C1 Ce3 I5(011) surface (P-1), outermost layer I, subsurface I, I, Ce, Ce and CeI, from the bulk band edges
functional: r2SCAN meta-GGA
electron affinity: 3.85 eV

Cu2 F8 Zr1(011) surface (I222), outermost layer F, subsurface CuF, from the bulk band edges
functional: HSE06 hybrid DFT
electron affinity: 4.64 eV